Calculated properties

niobium disilicide (NbSi₂) (space group P6₂22, #180), bound B–vacancy pair, with the vacancy on the Nb site, by r2SCAN+rVV10 on rescaled r2SCAN geometries (remark: not checked against measurements) → log₁₀(N_vac/N_host) for a trapped B fraction of 0.5 at T = 100 °C -9.1, log₁₀(N_vac/N_host) for a trapped B fraction of 0.5 at T = 400 °C -5.5, log₁₀(N_vac/N_host) for a trapped B fraction of 0.5 at T = 800 °C -3.8